Within r2SCAN+rVV10, the (31-1) surface of Be2Sn2As3P (C2) is found to have a specific surface energy of 1.06 J/m^2.